AgAu₇Ga₃ (C2/m, no. 12)
functional: r2SCAN
electrons per atom (filled shells, Ag 4d): 9.9
band centre from the Fermi level (filled shells, Ag 4d): -4.27 eV
electrons per atom (filled shells, Au 5d): 9.7
band centre from the Fermi level (filled shells, Au 5d): -4.75 eV
electrons per atom (filled shells, Ga 4s): 1.4
band centre from the Fermi level (filled shells, Ga 4s): -6.69 eV

AcH₆Rh (R3̄m, no. 166)
functional: r2SCAN
electrons per atom (filled shells, Ac 6d): 1.7
band centre from the valence band top (filled shells, Ac 6d): -2.35 eV
electrons per atom (filled shells, Ac 5f): 0.5
band centre from the valence band top (filled shells, Ac 5f): -1.64 eV
electrons per atom (filled shells, Rh 4d): 8.1
band centre from the valence band top (filled shells, Rh 4d): -1.68 eV

As₃Pt₄Sr₂Zn (P4̄m2, no. 115)
functional: r2SCAN
electrons per atom (filled shells, Pt 5d): 9.0
band centre from the Fermi level (filled shells, Pt 5d): -3.60 eV
electrons per atom (filled shells, Zn 3d): 10
band centre from the Fermi level (filled shells, Zn 3d): -7.68 eV
electrons per atom (filled shells, As 4s): 1.7
band centre from the Fermi level (filled shells, As 4s): -11.93 eV

CaCo₂La (Amm2, no. 38)
functional: r2SCAN
electrons per atom (filled shells, La 5d): 2.5
band centre from the Fermi level (filled shells, La 5d): -1.73 eV
electrons per atom (filled shells, La 4f): 0.2
band centre from the Fermi level (filled shells, La 4f): -1.23 eV
electrons per atom (filled shells, Co 3d): 7.9
band centre from the Fermi level (filled shells, Co 3d): -2.09 eV

Ga₂IrRhSr (I4̄m2, no. 119)
functional: r2SCAN
electrons per atom (filled shells, Ga 4p): 2.3
band centre from the Fermi level (filled shells, Ga 4p): -3.02 eV

CHf₂Mg (P6₃/mmc, no. 194)
functional: r2SCAN
electrons per atom (filled shells, Hf 5d): 3.0
band centre from the Fermi level (filled shells, Hf 5d): -2.28 eV
electrons per atom (filled shells, C 2p): 3.3
band centre from the Fermi level (filled shells, C 2p): -3.55 eV

FeIrZr₂ (P4/mmm, no. 123)
functional: r2SCAN
electrons per atom (filled shells, Zr 4d): 3.1
band centre from the Fermi level (filled shells, Zr 4d): -2.69 eV
electrons per atom (filled shells, Fe 3d): 6.9
band centre from the Fermi level (filled shells, Fe 3d): -1.77 eV
electrons per atom (filled shells, Ir 5d): 8.0
band centre from the Fermi level (filled shells, Ir 5d): -3.44 eV

MnP-type molybdenum monoarsenide
functional: r2SCAN
electrons per atom (filled shells, Mo 4d): 5.4
band centre from the Fermi level (filled shells, Mo 4d): -2.97 eV
electrons per atom (filled shells, As 4s): 1.5
band centre from the Fermi level (filled shells, As 4s): -12.14 eV
electrons per atom (filled shells, As 4p): 3.4
band centre from the Fermi level (filled shells, As 4p): -4.45 eV

PdTe2Se (P-1)
functional: r2SCAN+rVV10
electrons per atom (filled shells, Se 4p): 4.2
band centre from the Fermi level (filled shells, Se 4p): -3.24 eV

Ga₉Rh₂Y₃ (Immm, no. 71)
functional: r2SCAN
electrons per atom (filled shells, Ga 4p): 2.2
band centre from the Fermi level (filled shells, Ga 4p): -3.65 eV

In₂MgSc₂ (P4/mbm, no. 127)
functional: r2SCAN
electrons per atom (filled shells, Sc 3d): 1.8
band centre from the Fermi level (filled shells, Sc 3d): -1.24 eV
electrons per atom (filled shells, In 5s): 1.3
band centre from the Fermi level (filled shells, In 5s): -5.87 eV
electrons per atom (filled shells, In 5p): 2.8
band centre from the Fermi level (filled shells, In 5p): -2.17 eV

B₄ErNi (I4/mmm, no. 139)
functional: r2SCAN
electrons per atom (filled shells, Er 5d): 1.9
band centre from the Fermi level (filled shells, Er 5d): -4.20 eV
electrons per atom (filled shells, Ni 3d): 8.7
band centre from the Fermi level (filled shells, Ni 3d): -2.83 eV
electrons per atom (filled shells, B 2p): 2.6
band centre from the Fermi level (filled shells, B 2p): -5.05 eV